Computed values

[r2SCAN meta-GGA] Fe3Co2Ni (P3m1), (11-20) surface, 7.3 Å film (remark: not the ground state): surface formation energy = 2.36 J m⁻²